Simulation summary

melt-quenched amorphous InGaZnO4 (quench rate 270 K/ps), O atom (bonded to 2 In and 1 Ga; 3.24 Å from the defect) at an O vacancy (charge +2; the missing O was bonded to 1 In and 2 Ga; nearest metals Ga at 1.6 Å, Ga at 2.1 Å, In at 2.3 Å, In at 3.3 Å and Zn at 3.6 Å); r2SCAN meta-GGA (remark: such values missed their lab check; a learned potential made the glass; includes a lasting rearrangement of the glass); quadrupole coupling C_Q of ¹⁷O: 5.66 MHz; field-gradient asymmetry η: 0.34